KF(001) [Fm-3m], 13.5 Å thick
functional: PET-OMAD-S (machine-learned potential)
surface energy per unit area: 0.19 J m⁻²

fcc La [Fm-3m], (311) surface, 10.8 Å film
functional: DFT-PBEsol
surface energy per unit area: 0.95 J m⁻²

CoCu2 [I4/mmm]
functional: DFT-PBEsol
atomic volume: 11.1 Å³/atom

TiPtSi(010) [Pnma], 5.7 Å thick
functional: MACE-MPA-0+D3(BJ) (machine-learned potential)
surface energy per unit area: 2.88 J m⁻²

CsCl-type RuTi
functional: DFT-PBEsol
DOS within ~0.2 eV of EF: 0.254 states/eV per atom
average electron speed at the Fermi level: 7.313 10⁵ m/s

RuIrO4 [Cmmm], Sb substituting for Ir, 1 in 4
functional: DFT (LDA)
DOS within ~0.4 eV of EF: 0.492 states/eV per atom

hexagonal GeSb2Te4(10-11) [R-3m], 7.5 Å thick
functional: DFT-PBE
surface energy per unit area: 0.21 J m⁻²

PdTa2S3Se3, Bi replacing Se (BiSe) (site 1 of 3) in a sheet, on 1 of 9 sublattice sites
functional: DFT (r2SCAN)
substitution energy: 1.53 eV